DFT results

## Sr2MnWO6 in R-3
r²SCAN results
ρ_calc: 6.58 g/cm^3
E_hull (compound itself excluded from the hull): -36 meV atom⁻¹
cohesive energy per atom: 5.97 eV per atom
experiment: Sr2MnWO6 (cubic, (NH4)3FeF6 type, Fm-3m): density 6.59 g/cm³ (calculated from lattice constant)

## Lu5Ag3F18 in P-6
HSE results
theoretical smallest direct band-gap energy Eg,dir: 4.96 eV
ρ_calc: 7.64 g/cm^3
E_hull (compound itself excluded from the hull): 26 meV atom⁻¹

## Co2TeO6 in P21/c
r2SCAN+U+rVV10 results
ρ_calc: 5.95 g/cm^3
E_hull (compound itself excluded from the hull): 98 meV atom⁻¹

## Rb2CrCl4F2 in I4/mmm
r2SCAN+rVV10 results
net spin moment: 0.00 Bohr magnetons per atom

## Ca7Ru3 in P63mc
GGA-PBEsol results
formation enthalpy: 0.28 eV per atom

## SrLaN2 in C2/m
r²SCAN results
V/N: 19.9 Å³/atom

## HfB in C2/m
GGA-PBE results
V/N: 13.1 Å³/atom

## HgThF6 in P21/m
r²SCAN results
E_hull (compound itself excluded from the hull): 0 meV atom⁻¹

## Li3Bi in R3m
r²SCAN results
formation enthalpy: -0.61 eV per atom
experiment: Li3Bi (Fm-3m): formation enthalpy -232.3 kJ/mol

## NiV2S4 in Fd-3m, double counting: fixed, kelvin: 600
PBEsol+DMFT at 600 K with a fixed double counting, paramagnetic results
charge gap of the paramagnetic DMFT solution: 0.0 eV
DFT+DMFT mass enhancement factor: 2.1
Sommerfeld parameter γ per f.u. in dynamical mean-field theory (DMFT): 32.6 mJ/(mol K²)
largest dynamically screened local magnetic moment along a single axis in the paramagnetic phase (DMFT): 1.0 Bohr magnetons
largest instantaneous local magnetic moment along one axis from DMFT: 2.07 Bohr magnetons

## IrSn in P213
r²SCAN results
bulk modulus B0: 189 GPa

## LiMn2F6 in P42nm
r²SCAN results
maximum local magnetic moment: 3.97 Bohr magnetons
magnetisation μ0M: 0.00 T
ferromagnetic stabilization energy relative to the lowest competing magnetic order: -12.6 meV per magnetic atom

## Be2MnF6 in I4/mmm
r2SCAN+U results
formation enthalpy: -3.24 eV per atom

## Sr3RuO6 in P21/c
r²SCAN results
V/N: 14.6 Å³/atom

## TiMoTe4 in Pmma
r2SCAN+rVV10 results
net spin moment: 0.00 Bohr magnetons per atom

## CaMnAs2 in P21/m
GGA-PBE results
V/N: 20.8 Å³/atom